{"compound": "Ir", "space_group": "Fm-3m, No. 225", "system": "decohesion at a (111) layer of silicon atoms substituting for iridium, 3.91 Si per nm² or 1 per 4 primitive cells of the plane, neutral cell, cut between atomic planes 2.22 Å apart", "method": "RPBE on rescaled r2SCAN geometries", "remark": "the same calculation in r2SCAN missed its lab check", "change in the relaxed work of separation per Si atom (its segregation energy from the crystal to the new surface, negative if it embrittles) [eV]": -0.59, "relative change in the relaxed work of separation (from the pure crystal's) [%]": -8.6}